Simulation summary

crystal, space group, theory, nearest-neighbour Mg–Si distance [Å], nearest-neighbour Sr–Mg distance [Å]
Sr2Mg6Si3, "P-62m, #189", r²SCAN, 2.64, 3.42